First-principles data

PBEsol run on cubic Ru6Nb2B (Fm-3m), (111)-oriented surface, 9.1 Å film finished: work function = 5.10 eV
PBEsol+D3 run on InSiS3, neutral In vacancy in a sheet, 30-atom cell (remark: doubtful) finished: work function = 5.25 eV